DFT results

LDA run on Ru2NiAgAl6 (space group Amm2, #38) finished: DOS within ~0.2 eV of EF = 0.156 states/eV per atom